Task: estimate the DFT-PBEsol result for KMnF3 (I4/mcm) (remark: not the ground state).
Answer: net magnetic moment 1.0 μB/atom

Q: What does hybrid DFT (HSE06) give for tetragonal MnRu2As (P4/mmm, tetragonal) (parallel (FM) spin order)?
A: The net magnetic moment is 1.0 μB/atom.

Q: What does hybrid DFT (HSE06) give for monoclinic Sn2MnSe3S3 (Cm, monoclinic) ((001) in-plane biaxial strain of +1.5%, no out-of-plane cell relaxation)?
A: The net magnetic moment is 0.3 μB/atom.

Task: estimate the GAM result for hexagonal Nb2Fe3Co (P63/mmc, hexagonal) (under an applied pressure of 4 GPa).
Answer: net magnetic moment 1.5 μB/atom

Task: estimate the AM05 result for rhombohedral MnFe2Al4 (R-3m, rhombohedral) (under an applied pressure of 20 GPa) (remark: doubtful).
Answer: net magnetic moment 0.3 μB/atom

Task: estimate the DFT-PBEsol result for monoclinic UHf2O6 (C2/m, monoclinic).
Answer: net magnetic moment 0.2 μB/atom

Q: What does PBEsol+SOC give for Ni3Co3Ga2 (Pmmm)?
A: The net magnetic moment is 0.6 μB/atom.

Task: estimate the r2SCAN+SOC result for tetragonal LaMnIn5 (P4/mmm, tetragonal) (remark: doubtful: the run may have ended in a false, metastable or unconverged electronic or spin state).
Answer: net magnetic moment 0.5 μB/atom

Task: estimate the OFR2 result for cubic Fe7Cu (Fm-3m, cubic).
Answer: net magnetic moment 2.3 μB/atom

Q: What does r2SCAN+rVV10 give for tetragonal MnNi6Cu (P4/mmm, tetragonal)?
A: The net magnetic moment is 0.9 μB/atom.

Task: estimate the AM05 result for tetragonal Co2Pd2Mn (I4mm, tetragonal).
Answer: net magnetic moment 1.5 μB/atom

Q: What does DFT (r2SCAN) give for rhombohedral Fe5Co2Pt (R3m, rhombohedral) (in the unit cell of Fe5Co2Ni)?
A: The net magnetic moment is 2.3 μB/atom.

Q: What does DFT-PBEsol give for orthorhombic ordered NbW0.5Mo0.5O4 (Cmmm, orthorhombic)?
A: The net magnetic moment is 0.1 μB/atom.

In the lab, FePd3 (Cu3Au type (L1_2), Pm-3m) shows a saturation moment per atom of 0.975 μB.
Q: What does MS1 give for L12 FePd3 (ferromagnetic (111) sheets with alternating magnetization)?
A: The net magnetic moment is 0.0 μB/atom.

Task: estimate the r2SCAN+rVV10 result for Ir4PtNi (Pm).
Answer: net magnetic moment 0.4 μB/atom

Q: What does hybrid DFT (HSE06) give for cubic Sr2NiTaO6 (Fm-3m, cubic) (FM state)?
A: The net magnetic moment is 0.1 μB/atom.

Task: estimate the optB88-vdW result for hexagonal TiFeSb (P63mc, hexagonal).
Answer: net magnetic moment 0.3 μB/atom

Q: What does DFT-PBEsol give for tetragonal Fe2IrCo2NiGa2 (P-4m2, tetragonal)?
A: The net magnetic moment is 1.1 μB/atom.

Task: estimate the DFT (r2SCAN) result for cubic MgVRh2 (Fm-3m, cubic).
Answer: net magnetic moment 0.2 μB/atom

Q: What does DFT (LDA) give for cubic ReFe2Al (F-43m, cubic) (in the unit cell of MnFe2Al) (remark: doubtful: the run may have ended in a false, metastable or unconverged electronic or spin state)?
A: The net magnetic moment is 0.5 μB/atom.

Q: What does DFT (r2SCAN) give for Pb2Cr3As2O2 (I-4m2) (-3% biaxial strain in the (001) plane, other dimensions held) (remark: doubtful: it relaxed to a cell whose proportions differ from the given one's by over 8%)?
A: The net magnetic moment is 0.4 μB/atom.

Task: estimate the LDA+SOC result for Cu2CoAl3 (P4/mmm).
Answer: net magnetic moment 0.0 μB/atom

Q: What does HISS give for monoclinic BaGd2S3 (C2/m, monoclinic) (in the unit cell of BaGd2Se3)?
A: The net magnetic moment is 0.0 μB/atom.

Task: estimate the HISS result for cubic C4H12Br4FeP (F-43m, cubic) (under an applied pressure of 1 GPa).
Answer: net magnetic moment 0.2 μB/atom